Computed values

With r2SCAN, we obtain for GaInB2N4 in Amm2 (uniaxial [010] strain of +1.2%) (remark: without LO-TO splitting) a highest Γ-point phonon frequency of 938 cm⁻¹.
With MACE-MPA-0 (machine-learned potential), we obtain for Ir2SrBaGe6 in Amm2 (remark: without LO-TO splitting) a highest Γ-point phonon frequency of 222 cm⁻¹.
With r2SCAN, we obtain for Sr2Se3 in I41md (at 2 GPa) (remark: without LO-TO splitting) a highest Γ-point phonon frequency of 260 cm⁻¹.
Calculations on MoVSi3Ge in Cm (+4.5% (100) biaxial strain, out-of-plane dimension fixed) with PBEsol (remark: without LO-TO splitting) yield a highest Γ-point phonon frequency of 376 cm⁻¹.